{"compound": "VMo₃Se₄Te₄", "space_group": "#6", "method": "r2SCAN+rVV10", "lattice constant a [Å]": 5.935, "lattice constant b [Å]": 3.433, "lattice constant c [Å]": 13.73, "density [g/cm³]": 6.923, "mean distance to the nearest neighbour [Å]": 2.574, "β of the conventional cell [°]": 92.35}
{"compound": "TeSe₃O₈", "space_group": "#6", "method": "r2SCAN+D3(BJ)", "volume [Å³/atom]": 14.2}
{"compound": "hexagonal NiSrO₃", "space_group": "#194", "system": "ε_[11̄00] = +3%, uniaxial", "method": "r2SCAN meta-GGA", "volume [Å³/atom]": 12.1}
{"compound": "Ni₂CoMn", "space_group": "#47", "system": "(001)-plane biaxial strain: +1.5%", "method": "DFT (PBEsol)", "magnetic moment [μB/atom]": 0.00}
{"compound": "CdPb₂SeTe₂", "space_group": "#139", "method": "LAK", "computed band gap [eV]": 0.24}
{"compound": "Ti₅Te₄", "space_group": "#87", "system": "ε_[110] = -3%, uniaxial", "experiment": "unstrained Ti5Te4 (Ti5Te4 type, I4/m): a = 10.16, c = 3.77 Å", "method": "r2SCAN meta-GGA", "lattice constant c [Å]": 3.787, "density [g/cm³]": 6.441, "mean distance to the nearest neighbour [Å]": 2.776, "shortest distance from Te to its first shell of neighbours [Å]": 2.764, "longest distance from Te to its first shell of neighbours [Å]": 2.894, "mean transverse strain [%]": 1.011}
{"compound": "CaTiSeO6", "space_group": "P-31m", "method": "r2SCAN meta-GGA", "computed band gap [eV]": 0.00}
{"compound": "ZnRuBa₂N", "space_group": "#123", "method": "PBEsol+DMFT", "computed band gap [eV]": 0.00}
{"compound": "Sc₆SeTe₈", "space_group": "#156", "system": "(0001)-plane biaxial strain: +1%", "method": "rev-vdW-DF2", "energy relative to the unstrained cell [meV/atom]": 1.449, "mean in-plane stress, positive in tension [GPa]": 0.838}
{"compound": "CsB₃S₅", "space_group": "#1", "system": "ε_[100] = -3%, uniaxial", "method": "r2SCAN meta-GGA", "energy relative to the unstrained cell [meV/atom]": 3.914, "uniaxial stress, positive in tension [GPa]": -1.687}
{"compound": "NiCo₂Mn", "space_group": "#123", "method": "r2SCAN meta-GGA", "remark": "doubtful: it relaxed to a cell whose proportions differ from the given one's by over 8%", "magnetic moment [μB/atom]": 1.95}
{"compound": "InPdNiSrSi", "space_group": "#28", "method": "HSE06 hybrid DFT", "formation energy [eV/atom]": -0.61}